Crystal & Space group & System & Theory & Remark & E_em^vert (e⁻ capture, initial q = -2) [eV] & Vertical absorption energy for exciting an electron from the defect at charge -3 to the conduction band [eV] & Vertical PL energy, valence band hole captured by the defect at q = -3 [eV] & Vertical photoionization energy for hole emission from charge state -2 [eV] \\
\hline
wurtzite GaN & P63mc & Be on Ga's site next to a vacancy of Ga, net spin 2 μB at charge -2 and 1 μB at charge -3 & DD-r²SCAN & the pair isn't bound at some charges; such values missed their lab check & 0.58 & 1.84 & 1.85 & 3.12 \\